DFT results

ligand redistribution MoF5(g) + Al(CH3)2Cl(g) → MoClF4(g) + Al(CH3)2F(g) / r2SCAN-D4//ωB97X-D3(BJ) (remark: not checked against measurements) / H(products) − H(reactants) at 298 K: -25.7 kJ/mol
gas-phase reaction SiI3OH → SiI2OH + I / rev-vdW-DF2//PBE0-D3(BJ) (remark: not checked against measurements) / 298 K enthalpy of reaction: 267.9 kJ/mol
gas-phase reaction Hf(N(CH3)2)4 → HfH(N(CH3)2)3 + CH3NCH2 / RPBE//PBE0-D3(BJ) (remark: not checked against measurements) / 298 K enthalpy of reaction: 144.7 kJ/mol
gas-phase reaction HfCpCl3 + Si(OCH3)(OSiH3)3 → Hf(OSi(OSiH3)3)Cl3 + cyclo[CH(CH3)CHCHCHCH], second reactant: a molecular model of a methoxy group; surface modeled: silica / ωB97M-V//ωB97X-D3(BJ) (remark: not checked against measurements) / H(products) − H(reactants) at 298 K: -45.5 kJ/mol / ΔrG(100 °C, 1 bar): -34.3 kJ/mol / ΔrG(200 °C, 1 bar): -31.7 kJ/mol / ΔrG(300 °C, 1 bar): -29.2 kJ/mol / ΔrG(400 °C, 1 bar): -26.7 kJ/mol
gas-phase reaction Al(dmap)Cl2 → Al(CH3N(CH2)CH3)Cl2 + CH3CHO, dmap: 1-dimethylamino-2-propoxide / CCSD(T)//PBE0-D3(BJ) (remark: not checked against measurements) / 298 K enthalpy of reaction: 276.7 kJ/mol
gas-phase reaction TeHEt → TeH2 + C2H4 / PBE0-D3(BJ) (remark: not checked against measurements) / molar enthalpy of reaction, Δ_rH_m, at 298 K: 108.0 kJ/mol / reaction entropy change at 298 K, 1 bar: 132 J/(mol K)
gas-phase reaction Al(CH3CH(CH3)O)(C2H5)2 → Al(CH3CH(CH3)O)(C2H5) + C2H5 / RPBE//PBE0-D3(BJ) (remark: not checked against measurements) / 298 K enthalpy of reaction: 267.7 kJ/mol
the gas-phase reaction Nb(OiPr)5 → Nb(OH)(OiPr)4 + propene / ωB97M(2)//PBE0-D3(BJ) (remark: not checked against measurements) / molar enthalpy of reaction, Δ_rH_m, at 298 K: 70.5 kJ/mol
gas-phase reaction CH2ICHO → CH2CHO + I / r2SCAN+rVV10//PBE0-D3(BJ) / 298 K enthalpy of reaction: 179.9 kJ/mol
gas-phase reaction AlF3 + H2S → AlF2(SH) + HF / PBE0-D3(BJ) (remark: not checked against measurements) / molar enthalpy of reaction, Δ_rH_m, at 298 K: 54.4 kJ/mol / reaction entropy change at 298 K, 1 bar: 6 J/(mol K)
the gas-phase protolysis WCl6 + (CH3)2NNH2 → W(CH3N(CH3)NH)Cl5 + HCl / r2SCAN-D4//ωB97X-D3(BJ) (remark: the same calculation in ωB97M-V missed its lab check on transition metals' reaction enthalpies) / H(products) − H(reactants) at 298 K: -46.8 kJ/mol
the gas-phase ligand exchange SiCl(CH3)3 + BH3 → SiH(CH3)3 + BH2Cl / r2SCAN-D4//ωB97X-D3(BJ) (remark: not checked against measurements) / H(products) − H(reactants) at 298 K: 13.1 kJ/mol
gas-phase conversion of SiH2Cl2 to SiH2ClNHC(CH3)3 via protonolysis by (CH3)3CNH2 with release of HCl / ωB97M-V//ωB97X-D3(BJ) / H(products) − H(reactants) at 298 K: 21.6 kJ/mol / ΔrG(100 °C, 1 bar): 31.2 kJ/mol / ΔrG(200 °C, 1 bar): 34.1 kJ/mol / ΔrG(300 °C, 1 bar): 37.0 kJ/mol / ΔrG(400 °C, 1 bar): 39.9 kJ/mol
the gas-phase reaction Sr(iPr-amd)2 + H2O → Sr(OH)(iPr-amd) + HiPr-amd, iPr-amd: N,N'-diisopropylacetamidinato / PBE0-D3(BJ) (remark: not checked against measurements) / molar enthalpy of reaction, Δ_rH_m, at 298 K: 38.0 kJ/mol / reaction entropy change at 298 K, 1 bar: 57 J/(mol K)
the gas-phase reaction InMe2(iBu) → InHMe2 + Me2C=CH2 / ωB97M-V//PBE0-D3(BJ) (remark: not checked against measurements) / molar enthalpy of reaction, Δ_rH_m, at 298 K: 83.7 kJ/mol / reaction Gibbs free energy at 298 K and 1 bar: 36 kJ/mol / reaction Gibbs free energy at 500 K and 1 bar: 0.0 kJ/mol / reaction Gibbs free energy at 700 K and 1 bar: -35 kJ/mol
gas-phase reaction Co(CH2CHCH2)(CO)3 → Co(CH2CHCH2)(CO)2 + CO / optB88-vdW//PBE0-D3(BJ) (remark: the same calculation in ωB97M-V missed its lab check) / 298 K enthalpy of reaction: 115.1 kJ/mol